Computed values

compound; symmetry; system; method; remark; magnetic moment per atom [Bohr magnetons per atom]; observed
CoOF; P41212; spins up-up-down-down; LDA; -; 0.00; -
Fe₂Ni₇; P6̄2m; +1.2% isotropic strain within the (101̄0) plane; r2SCAN; -; 1.17; -
manganese aluminum boride MAB phase; -; -; PBEsol; -; 0.13; -
Mn₅Pd; P3̄m1; using the Co₅Pd cell parameters; HISS; -; 1.75; -
CuCr₄AlSe₈; F4̄3m; +2% strain along [110], no Poisson relaxation; PBEsol; -; 0.85; -
Cr₄SiN₃; P6₃/mmc; -; PBEsol; "not the ground state; doubtful"; 0.31; -
EuAuZn2Ge; I4mm; -; PBEsol+SOC; -; 1.35; -
TiCo3; I4/mmm; -; LDA; -; 0.00; -
chromium monotelluride (CrTe); I4̄m2; -; PBEsol; not the ground state; 0.00; CrTe (P63/mmc): saturation moment per atom 1.25 μB (0 K)
Pb₂FeAsO₆; Fm3̄m; -; optB88-vdW+SOC; not the ground state; 0.50; -
Ti₂NbMoSe₈; Cm; -; HSE06; -; 0.08; -
Fe₄IrAl₅; P4/mmm; +1.6% isotropic strain within the (001) plane; PBEsol; -; 0.26; -